[r2SCAN meta-GGA] Al3InAs4 (#215), W(In), alloy with ordered site occupancies: W–As nearest-neighbour bond length for charge +1 = 2.48 Å, displacement of W from the lattice site in charge state +1 = 0.01 Å